| formula | space group | theory | first peak position above the first inflection point [eV] |
|---|---|---|---|
| SrNi2(PO4)2·2H2O | C2/m | DFT-r2SCAN | 5.0 |
| Sr2CuTeO6 | I4/m | DFT-r2SCAN | 0.5 |
| monoclinic MnSn(PO₄)₂ | P2₁/m | DFT-r2SCAN | 1.1 |
| monoclinic Rb₂N₂Cl | C2/m | DFT-r2SCAN | 0.5 |